First-principles data

HSE predicts that RbHI2 (I4/mcm) has an elastic stiffness c33 of 10.80 GPa, an elastic stiffness c44 of 3.25 GPa, a Poisson's ratio (Hill) of 0.275, a polycrystalline longitudinal sound velocity of 1.982 km s⁻¹, a S-wave velocity of the polycrystalline material of 1.104 km s⁻¹ and a θD from elastic constants of 107.5 K.
r2SCAN+rVV10 gives CoBaAsO6 (P312) a magnetic moment per atom of 0.2 μB/atom.